GaAsP (P content 6.25%)/In0.125Ga0.875As0.625P0.375 heterostructure on a (001) GaAs substrate
functional: HSE06+SOC
electron barrier from the first layer into the second: 0.030 eV
hole barrier from the first layer into the second: 0.102 eV
calculated first layer's gap: 1.354 eV
calculated second layer's gap: 1.486 eV

InAlAs (In content 93.75%)/In0.625Al0.375As0.3125P0.6875 heterostructure on a (110) InP substrate
functional: HSE06+SOC
electron barrier from the first layer into the second: 0.564 eV
hole barrier from the first layer into the second: 0.538 eV
calculated first layer's gap: 0.496 eV
calculated second layer's gap: 1.598 eV

GaAsSb (Sb content 43.75%)/InGaAs (In content 43.75%) heterostructure on a (001) In0.4375Ga0.5625As substrate
functional: HSE06+SOC
electron barrier from the first layer into the second: -0.412 eV
hole barrier from the first layer into the second: 0.358 eV
calculated first layer's gap: 0.765 eV
calculated second layer's gap: 0.710 eV

Ba0.5Ca0.5Zr0.5Hf0.5O3/KTaO3 heterostructure on a (001) Ba0.5Ca0.5Zr0.5Hf0.5O3 substrate
functional: a dielectric-dependent hybrid+SOC
remark: this method failed a lab check: barrier for electrons
electron barrier from the first layer into the second: -1.777 eV

Sr0.5Ca0.5HfO3/PbHfO3 heterostructure on a (001) Sr0.5Ca0.5HfO3 substrate
functional: a dielectric-dependent hybrid+SOC
remark: this method failed a lab check: barrier for electrons
electron barrier from the first layer into the second: -1.800 eV

Si0.5Ge0.5/Si0.75Ge0.25 on Si(110)
functional: HSE06+SOC
electron barrier from the first layer into the second: -0.050 eV
hole barrier from the first layer into the second: 0.263 eV
calculated first layer's gap: 0.693 eV
calculated second layer's gap: 0.907 eV

Ba0.5Sr0.5Zr0.25Hf0.75O3/BiScO3 on BiScO3(001)
functional: a dielectric-dependent hybrid+SOC
remark: this method failed a lab check: barrier for electrons
electron barrier from the first layer into the second: -1.068 eV

AlSb/Al0.6875Ga0.3125Sb on InAs(001)
functional: HSE06+SOC
electron barrier from the first layer into the second: 0.024 eV
hole barrier from the first layer into the second: -0.145 eV
calculated first layer's gap: 1.419 eV
calculated second layer's gap: 1.298 eV

Si0.25Ge0.6875Sn0.0625/Ge heterostructure on a (001) Ge substrate
functional: HSE06+SOC
electron barrier from the first layer into the second: -0.025 eV
hole barrier from the first layer into the second: -0.090 eV
calculated first layer's gap: 0.831 eV
calculated second layer's gap: 0.716 eV

KNbO3/K0.5Na0.5TaO3 heterostructure on a (001) SrTiO3 substrate
functional: a dielectric-dependent hybrid+SOC
remark: this method failed a lab check: barrier for electrons
electron barrier from the first layer into the second: 0.858 eV

GaAs/GeSn (Sn content 12.5%) heterostructure on a (110) GaAs substrate
functional: HSE06+SOC
remark: this method failed a lab check: barrier for electrons
electron barrier from the first layer into the second: -0.186 eV

Al0.4375Ga0.5625As0.9375Sb0.0625/InAlAs (In content 12.5%) heterostructure on a (001) In0.125Al0.875As substrate
functional: HSE06+SOC
electron barrier from the first layer into the second: -0.075 eV
hole barrier from the first layer into the second: 0.352 eV
calculated first layer's gap: 1.668 eV
calculated second layer's gap: 1.946 eV